DFT results

Interstitial P in rhombohedral Sb2Te3 (R-3m) was studied in DD-RSH-CAM, where its distance from the P atom to its nearest neighbour, Te (charge -1) equals 2.42 Å.